Within r²SCAN molecular dynamics, a recoiling N atom in Si3N4 (β-Si3N4 structure, off the threefold axes, bonded to 3 Si, 182-atom cell at 0 K, kicked along [-0.03 -0.1 0.13 1], 60° from pointing at a bonded neighbour, on a line that passes 0.3 Å from the Si atom 3.4 Å ahead) is found to have a maximum PKA displacement at a recoil energy of 35.7 eV of 2.33 Å, a maximum PKA displacement at a recoil energy of 42.8 eV of 2.40 Å, a maximum PKA displacement at a recoil energy of 51.4 eV of 2.95 Å, a maximum PKA displacement at a recoil energy of 56.3 eV of 3.45 Å and a maximum PKA displacement at a recoil energy of 61.6 eV of 3.80 Å.
Within r²SCAN+rVV10, a free-standing ZrO2 slab (parent phase: antipolar orthorhombic Pbca, orientation: (100), cation layers: 6) (indexed on a 10.1 × 5.3 × 5.1 Å cell, with 2 × (O replaced by NH) on each face per 27 Å² cell) (remark: not checked against measurements) is found to have a surface stress along the 5.08 Å cell edge (tensile positive) of -5.62 N/m, a surface stress in the in-plane direction orthogonal to the 5.08 Å edge of the surface cell (positive values tensile) of -1.19 N/m and an abs. shear surface stress (along the 5.08 Å cell axis) of 0.00 N/m.
Within r²SCAN with semicore states, a Zn atom (bonded to 5 O at 1.95 to 2.23 Å) in a-In–Ga–Zn–O with cation ratio In:Ga:Zn = 3:1:2 (defect-free, quenched sample 7) (remark: such values missed their lab check; a learned potential made the glass) is found to have a C_Q(⁶⁷Zn) of 26.7 MHz.
the gas-phase reaction CH3NC(CH3)NCH2 → CH3CNCH3 + CH2N was studied in a collision-limit estimate on ωB97M(2)//PBE0-D3(BJ) with Lindemann falloff (remark: not checked against measurements), where its log₁₀ kub (s⁻¹), upper bound at T = 300 °C and p(N2) = 100 Pa equals -9.4.
Within HSE06 hybrid DFT, the point defect Au_i in baddeleyite-type hafnium oxide (charge +2, spin 1/2, about Ci symmetry, nucleus: Hf with 7 O at 2.04 to 2.22 Å, 2.99 Å from the atom with the most spin, mean of 2 alike) (remark: hardly checked against measurements for such a metal; this charge is never the stable one; the isotropic part lacks core polarization) is found to have a principal component of A(¹⁷⁷Hf) with the smallest absolute value of -5.13 MHz, a hafnium-177 hyperfine interaction tensor eigenvalue with the middle absolute value of -5.42 MHz and a ¹⁷⁷Hf A-tensor eigenvalue of largest magnitude of -6.06 MHz.
Within r2SCAN meta-GGA, an O atom (bonded to 2 In and 2 Ga; 3.77 Å from the defect) at interstitial H (charge +1; as a hydroxyl; nearest metals Ga at 2.4 Å, In at 2.7 Å, Ga at 2.8 Å, In at 2.9 Å and In at 3.1 Å) in amorphous oxide of In and Ga in the atomic ratio 1:1 (remark: such values missed their lab check; a learned potential made the glass; includes a lasting rearrangement of the glass) is found to have a NQCC C_Q for ¹⁷O of 3.00 MHz and an EFG asymmetry parameter η of 0.43.
neutral loss of CO on electron ionization of gaseous W(CO)4 (products: W(CO)3⁺ + CO + 2 e⁻) was studied in PBE0-D3(BJ)//ωB97X-D3(BJ) (remark: not checked against measurements), where its reaction threshold energy from thermochemistry at 0 K equals 10.14 eV.
Within r2SCAN meta-GGA, the 13 O atoms (those within 4 Å of the defect) at an O vacancy (charge 0; the missing O was bonded to 2 In and 1 Zn; nearest metals In at 1.7 Å, In at 2.0 Å, Zn at 2.6 Å, Ga at 3.4 Å and Ga at 3.7 Å) in amorphous InGaZnO4 (remark: not checked against measurements; a learned potential made the glass) is found to have a site-averaged initial-state O 1s CLBE shift relative to the same sites without the defect of 0.03 eV.
B1-structure Al0.75Sc0.25N with O at an anion-site fraction of 12.5% and charge-compensating cation vacancies at a cation-site fraction of 4.17% (stress-free, one quasi-random Al34Sc12N42O6 cell) was studied in DFT-LDA (remark: the same calculation in HSE06 missed its lab check), where its computed VBM–CBM gap (counting any defect levels) equals 1.8 eV.
the aqueous-phase reaction between NH3 and GeH2(GeH3)2 forming H2 and GeH(NH2)(GeH3)2 (undissociated molecules at 1 mol/L in pure water, no explicit solvent) was studied in r²SCAN-D4/SMD//B3LYP-D4 (remark: checked against only a few measurements), where its ΔrG(25 °C) equals 30.6 kJ/mol.
nitrogen substituting for oxygen in amorphous indium zinc oxide with In:Zn = 2:1 (at an O site originally bonded to Zn at 1.98 Å, In at 2.12 Å, In at 2.12 Å, In at 2.59 Å, Fermi level at the conduction band minimum, against ½N2 and ½O2) was studied in HSE06 (relaxed in HSE06) (remark: a learned potential made the glass; not checked against measurements, and a related check on crystals missed; one site in one model), where its energy required to form the defect in charge state +1 equals 5.36 eV, its energy required to form the defect in charge state 0 equals 4.86 eV and its energy required to form the defect in charge state -1 equals 4.27 eV.
the gas-phase dissociative ionization e⁻ + W(CO)4(SMe2) → W(CO)3(SMe2)⁺ + CO + 2 e⁻ was studied in B2GP-PLYP-D3(BJ)//ωB97X-D3(BJ) (remark: not checked against measurements), where its reaction threshold energy from thermochemistry at 0 K equals 9.37 eV.
interstitial W inside the layer in free-standing monolayer 2H-WS2 was studied in rev-vdW-DF2 (remark: the same atoms are lower as another defect; not checked against measurements), where its E^f[D^0] with bcc W as the W reservoir equals 5.53 eV, its defect formation energy in the neutral charge state, W-rich limit equals 5.53 eV and its defect formation energy in the neutral charge state, S-rich limit equals 8.02 eV.
a Ga vacancy with added 2 H near the interface of amorphous SiO2 on amorphous InGaZnO4 (model 2) (2.4 Å into the amorphous InGaZnO4 from interface 1) was studied in r2SCAN meta-GGA (remark: one site in one model; the defect moves or rebonds away from this site; includes a wider rearrangement of the stack; the same calculation in HSE06 missed its lab check), where its thermodynamic charge-state transition energy (+3/+1) measured from the valence band top of amorphous InGaZnO4 equals 0.23 eV and its thermodynamic charge-state transition energy (+1/-1) measured from the valence band top of amorphous InGaZnO4 equals 0.58 eV.
a 3-atom Rh cluster on Si(100)-(2×1), with one Cl on each dimer atom (lowest form found, including any reaction with the surface) was studied in r²SCAN+rVV10 (remark: an atom lies within the surface; it reacts with the surface, and a lower structure may well be missing), where its smallest Rh-Rh separation within the cluster equals 2.91 Å, its nearest-neighbour distance to surface Si equals 2.22 Å, its net atomic charge summed over the cluster, Bader method equals -3.24 e, its net Hirshfeld spin moment of the cluster equals 0.0 μB and its adhesion energy of the cluster to the support, without cluster relaxation energy (positive = attractive) equals 13.20 eV.
Within r2SCAN meta-GGA, the intrinsic stacking fault (ISF) on (111) in gallium nitride (space group F-43m, No. 216) is found to have an expansion normal to the fault plane of -0.009 Å and a −eΔφ across the fault, going toward the cation face (φ = electrostatic potential) of 0.177 eV.
Within r²SCAN+rVV10, HfCl4 adsorbed on the bare (0001) facet of Ru (coverage 0.99 per nm², intact) is found to have a surface deformation energy of 0.16 eV, an energy cost of distorting the adsorbate from its free geometry to its adsorbed geometry of 2.81 eV, an interaction energy of the strained adsorbate and surface in the distortion/interaction analysis of -5.88 eV, a nonlocal vdW term of the adsorption energy of -0.81 eV, an adsorption ΔZPE of 0.02 eV and an ω_max of the adsorbate (harmonic) of 356 cm^-1.
Within LAK on r²SCAN geometries, an O atom (bonded to 1 In and 2 Ga; 2.60 Å from the defect) at interstitial H (charge -1; as H on metal; nearest metals Ga at 1.5 Å, Ga at 2.5 Å, In at 2.6 Å, In at 3.0 Å and In at 3.1 Å) in a-In–Ga–Zn–O with cation ratio In:Ga:Zn = 2:2:1 (remark: such values missed their lab check; a learned potential made the glass; usually not the lowest form at this charge; includes a lasting rearrangement of the glass) is found to have a NQCC C_Q for ¹⁷O of 4.24 MHz.
One Cl2 molecule in Si40C44H60 model of a-SiC:H at 42 at% H (at one cell's lowest site, centred 2.67 Å from the nearest atom of the undisturbed glass, closest contact Cl to H 2.07 Å) was studied in r²SCAN on r²SCAN+rVV10 geometries (remark: not checked against measurements; the glass is a bond-switching model; for the intact gas, which may also react with the glass), where its E_sol (vs. free gas, < 0 if bound) equals -0.04 eV.
Within r²SCAN+rVV10, one Kr atom in non-crystalline SiO2 of normal mass density from a bond-switching simulation (at one cell's lowest site, centred 3.21 Å from the nearest atom of the undisturbed glass, closest contact Kr to O 3.26 Å, at rest) (remark: the glass is a bond-switching model) is found to have a Bader atomic charge Q(Kr) of 0.01 e, a maximum atomic displacement of the glass of 0.05 Å and a deformation energy of the glass of 0.01 eV.
freestanding 1T-PtSe2 monolayer with one Pt adatom was studied in r²SCAN+rVV10 (remark: not checked against measurements), where its E^f[D^0] with fcc Pt as the Pt reservoir equals 2.54 eV, its defect formation energy in the neutral charge state, Pt-rich limit equals 2.54 eV and its defect formation energy in the neutral charge state, Se-rich limit equals 3.60 eV.
Within CCSD(T)//ωB97X-D3(BJ), the gas-phase ion-pair formation e⁻ + NEt2 → CH3CHNCH2CH3⁺ + H⁻ + e⁻ (parent molecule: diethylaminyl radical) (remark: not checked against measurements) is found to have a reaction threshold energy from thermochemistry at 0 K of 9.15 eV.
interstitial hydrogen in amorphous indium gallium zinc oxide (In:Ga:Zn = 5:1:6) (162-atom sample no. 4, Fermi level at the conduction band minimum, against ½H2) was studied in HISS (remark: a learned potential made the glass; not checked against measurements), where its formation energy at the most stable site in charge state +1 equals -0.69 eV, its defect formation energy at the lowest-energy site (q = -1, only the hydride counted for q = -1) equals 0.73 eV and its formation energy of a hydroxyl with two nearby trapped electrons at the most stable site in charge state -1 equals 0.19 eV.
The point defect Ti_Mg in magnesium oxide (space group Fm-3m, No. 225) was studied in DD-RSH-CAM, where its Ti–O nearest-neighbour bond length for charge +2 equals 1.97 Å, its Δr(Ti) from the lattice site, q = +2 equals 0.00 Å, its Ti–O nearest-neighbour bond length for charge +1 equals 2.01 Å, its Δr(Ti) from the lattice site, q = +1 equals 0.00 Å, its Ti–O nearest-neighbour bond length for charge 0 equals 2.16 Å and its Δr(Ti) from the lattice site, q = 0 equals 0.00 Å.
Within transition-state theory on optB88-vdW//r²SCAN+rVV10, the reaction O-H* + HBpin → O-B(pin)* + H2 (HBpin = pinacolborane) on a-Al2O3 with an OH site density of 7.2 sites/nm² (1.11 nm² cell, gas at 10 Pa) (remark: r2SCAN+rVV10 missed its lab check on sticking probabilities; a higher saddle may lie on the way; one patch of a glass that a learned potential made; other bonds change too; the slab has a lower form) is found to have a log10(k_−1/s⁻¹) for the reverse step at 250 °C of -3.6 and a log10 of the reactive sticking probability at 250 °C of -1.3.
intermetallic Li2PtIn (space group F-43m, No. 216) (r2SCAN structure) was studied in r²SCAN+SOC + Boltzmann transport with a constant relaxation time (remark: the same calculation in r2SCAN missed its lab check on Hall coefficients for a constant mean free path; the mean Hall coefficient's sign depends on the scattering that is assumed), where its 295 K ordinary Hall coeff. (low field, − for electrons, + for holes) equals 0.771 ×10⁻¹⁰ m³/C.
Within RPBE on rescaled PBEsol geometries, a (2 4 3) slab of scandium trialuminide (L12 structure, unreconstructed, vicinal to (111), lowest-energy edge termination in PBEsol at midway chemical potentials, whose least coordinated atom is Sc with 6 neighbours, with 0.33 more Sc atoms per period than the crystal and its terraces would have) (remark: not checked against measurements) is found to have an electron work function of 3.6 eV.
gaseous W(CF3)F5 (name: pentafluoro(trifluoromethyl)tungsten) was studied in ωB97X-D3(BJ), where its E_ZPE equals 0.731 eV.
Within rev-vdW-DF2, AlH2(CH3CH(CH3)O)* → AlH2* + CH3CH(CH3)O* on the Al-terminated Al3Ti(110) surface is found to have a d(Al–O) at the transition state for the bond being cleaved of 2.28 Å, an imaginary frequency of the transition state (magnitude, rigid slab) of 26 cm^-1, a Q_ads^TS (Bader, net) of -1.38 e and a ΔZPE‡ (forward) of -0.04 eV.
Within ωB97M(2)//PBE0-D3(BJ), the gas-phase reaction Ir(iPr-amd)(cod) + NH3 → Ir(NH2)(cod) + HiPr-amd (cod: 1,5-cyclooctadiene, iPr-amd: N,N'-diisopropylacetamidinato) (remark: not checked against measurements; a species has a lower, rearranged form) is found to have an enthalpy of reaction at 298 K of 173.5 kJ/mol.
the gas-phase reaction SeMe(NMe2) → SeMe + NMe2 was studied in ωB97M(2)//PBE0-D3(BJ) (remark: not checked against measurements), where its bond dissociation enthalpy at 298 K equals 210.4 kJ/mol.
Within RPBE, the bcc W(110) / 4 atomic planes of hcp Ti(0001) / hcp Ru(0001) junction (listed from the bottom up, matched at 10:9:12 surface cells, strained by up to 3.8%, each crystal's close-packed rows turned from the last one's by 0° then 29°) (remark: the same calculation in r2SCAN missed its lab check; an idealized interface) is found to have a work of adhesion (between the lower W and the Ti) of 4.44 J/m² and a work of adhesion Wad at the Ti/upper Ru interface of 4.26 J/m2.